According to DD-PBE0 on HSE06 geometries, the indium-lithium pair (In_Hf–Li_i) in baddeleyite-type HfO2 (charge -1, spin 1/2, about C1 symmetry, nucleus: Hf with 7 O at 2.04 to 2.24 Å, 3.31 Å from the atom with the most spin) (remark: this charge is never the stable one) has a Voronoi atomic spin population ρ of 0.033 electrons.